First-principles data

Task: estimate the HISS result for vanadium (V, which isn't a vacancy) on In's site in bixbyite In2O3 [Ia-3] (on the In site with 6 O neighbours at a mean 2.19 Å, net spin 1 μB at charge +1 and 2 μB at charge 0) (remark: the carrier changes its orbital on the way; the host also self-traps holes; such barriers missed their lab check, and real ones can be far lower).
Answer: ΔEb for h⁺ capture (Marcus), initial charge state 0 0.24 eV

Task: estimate the hybrid DFT (HSE06) result for Sc_{Si} in diamond cubic silicon [Fd-3m] (total magnetization (μB): 0 for q = +1, 1 for q = 0, metastable minimum for q = +1) (remark: a lower electronic state was found; one charge would lose its carrier to a band; other motions may carry the capture; one vibration describes it poorly; such barriers missed their lab check, and real ones can be far lower).
Answer: Marcus electron-capture barrier, q = +1 1.13 eV

Q: What does DFT (r2SCAN) give for C_{i} in monoclinic gallium oxide (total magnetization (μB): 1 for q = +3, 0 for q = +2, metastable minimum for q = +3) (remark: one charge is never the lowest (negative U); other motions may carry the capture; one vibration describes it poorly; from an extrapolated curve; such barriers missed their lab check, and real ones can be far lower)?
A: The Marcus electron-capture barrier, q = +3 is 0.16 eV.

Task: estimate the HISS result for Ag_{Ti} in rutile (titanium dioxide) (total magnetization (μB): 1 for q = 0, 0 for q = -1, metastable minimum for q = 0) (remark: the spin is unsure; depends on the cell's size; such barriers missed their lab check, and real ones can be far lower).
Answer: Marcus electron-capture barrier, q = 0 1.26 eV

Task: estimate the hybrid DFT (HSE06) result for O_{i} in InGaZnO4 (IGZO) [P2/m] (ordered cations, spin moment of 1 μB in the -1 charge state and 0 μB in the -2 charge state) (remark: one charge is never the lowest (negative U); other motions may carry the capture; such barriers missed their lab check, and real ones can be far lower).
Answer: ΔEb for h⁺ capture (Marcus), initial charge state -2 0.09 eV

Q: What does DFT (r2SCAN) give for interstitial Ta in 4H-SiC [P63mc] (net spin 1 μB at charge +2 and 0 μB at charge +1) (remark: other motions may carry the capture; such barriers missed their lab check, and real ones can be far lower)?
A: The Marcus electron-capture barrier, q = +2 is 0.89 eV.

Q: What does hybrid DFT (HSE06) give for Al_{C} in cubic diamond (carbon) (total spin moment of 2 μB in the +1 charge state and 1 μB in the 0 charge state) (remark: from an extrapolated curve; such barriers missed their lab check, and real ones can be far lower)?
A: The ΔEb for h⁺ capture (Marcus), initial charge state 0 is 0.02 eV.

Task: estimate the hybrid DFT (HSE06) result for W_{Hf} in monoclinic hafnium oxide (total spin moment of 0 μB in the +2 charge state and 1 μB in the +1 charge state) (remark: such barriers missed their lab check, and real ones can be far lower).
Answer: Marcus electron-capture barrier, q = +2 1.09 eV